When the reaction SiH(NMe2)3 → Si(NMe2)3* + H* (SiH(NMe2)3 = tris(dimethylamino)silane) at a full inhibitor layer of butanethiol (bound by BuSH → C4H9S* + ½ H2; 6.1 per nm²), less one molecule per cell, on clean Cu(111) surface (1.48 nm² cell) is calculated with r2SCAN+rVV10 (remark: not checked against measurements; a surface atom is drawn up, over an unknown barrier; from a constrained structure, not a true saddle), the TS energy relative to separated reactants is 2.87 eV, the E_a from the adsorbed state is 3.37 eV and the inhibitor-induced shift in transition-state energy (inhibited minus uninhibited surface, each at its best site) is 3.86 eV.
We ran rev-vdW-DF2//r2SCAN+rVV10 on the reaction SiH2(NEt2)2 → C8H21N2Si* + H* (by C-H scission; SiH2(NEt2)2 = bis(diethylamino)silane) at a full inhibitor layer of butanethiol (bound by BuSH → C4H9S* + ½ H2; 5.7 per nm²), less one molecule per cell, on bare Ru(0001) (1.57 nm² cell) (remark: not checked against measurements; an unconfirmed saddle) and found that its TS energy relative to separated reactants is 0.83 eV, its E_a from the adsorbed state is 1.42 eV and its inhibitor-induced shift in transition-state energy (inhibited minus uninhibited surface, each at its best site) is 3.88 eV.
When the reaction [C8H17O3P]H* + HfCp(NMe2)3 → [C8H17O3P]Hf(C5H5)(NMe2)2* + HNMe2 (HfCp(NMe2)3 = (cyclopentadienyl)tris(dimethylamido)hafnium) at a full inhibitor layer of octylphosphonic acid (bound by OctPO3H2 + OH* → PC8H17O3* + H* + H2O; 5.0 per nm²), less one molecule per cell, on amorphous HfO₂ with 6.7 OH/nm² (1.19 nm² cell) is calculated with r2SCAN+rVV10 (remark: not checked against measurements; from a constrained structure, not a true saddle; one patch of a glass that a learned potential made; the reference layer relaxed to a lower form), the TS energy relative to separated reactants is 3.96 eV and the E_a from the adsorbed state is 4.74 eV.
When the reaction O-H* + Si(NCO)4 → O-Si(NCO)3* + HNCO at a full inhibitor layer of (dimethylamino)trimethylsilane (bound by SiMe3(NMe2) + H* → SiC3H9* + C2H7N; 2.8 per nm²), less one molecule per cell, on amorphous SiO₂ with 4.1 OH/nm² (1.45 nm² cell) is calculated with rev-vdW-DF2//r2SCAN+rVV10 (remark: not checked against measurements; one patch of a glass that a learned potential made; the slab has a lower form), the TS energy relative to separated reactants is 0.84 eV, the E_a from the adsorbed state is 1.58 eV, the inhibitor-induced shift in transition-state energy (inhibited minus uninhibited surface, each at its best site) is 0.51 eV, the reaction energy from the separated reactants to the adsorbed products is -0.67 eV and the E(separated products) − E(separated reactants) is -0.27 eV.
We ran rev-vdW-DF2//r2SCAN+rVV10 on the reaction Si(OH)(OtBu)3 → Si(OtBu)3* + OH* (Si(OH)(OtBu)3 = tris(tert-butoxy)(hydroxy)silane) at a full inhibitor layer of (dimethylamino)trimethylsilane (bound by SiMe3(NMe2) → SiC5H14N* + ½ H2; 2.0 per nm²), less one molecule per cell, on clean W(110) surface (1.48 nm² cell) (remark: not checked against measurements) and found that its TS energy relative to separated reactants is 0.21 eV, its E_a from the adsorbed state is 1.47 eV, its inhibitor-induced shift in transition-state energy (inhibited minus uninhibited surface, each at its best site) is 1.72 eV and its reaction energy from the separated reactants to the adsorbed products is -0.83 eV.
We ran rev-vdW-DF2//r2SCAN+rVV10 on the reaction [C4H10O3Si]H* + RuO4 → [C4H10O3Si]ORuO2(OH)* at a full inhibitor layer of butyltrihydroxysilane (bound by Si(nBu)(OH)3 → SiC4H11O3* + ½ H2; 5.6 per nm²) on clean TiN (100) facet (1.78 nm² cell) (remark: not checked against measurements) and found that its TS energy relative to separated reactants is 0.70 eV, its E_a from the adsorbed state is 1.19 eV and its reaction energy from the separated reactants to the adsorbed products is -1.24 eV.
We ran r2SCAN+rVV10 on the reaction MoO2Cl2 → MoO2Cl* + Cl* at a full inhibitor layer of iodoethane (bound by EtI → C2H5* + I*; 2.6 per nm²) on bare Mo(110) (1.54 nm² cell) (remark: not checked against measurements; a higher saddle may lie on the way; from a constrained structure, not a true saddle; the inhibitors move aside, over an unknown barrier) and found that its TS energy relative to separated reactants is -2.83 eV.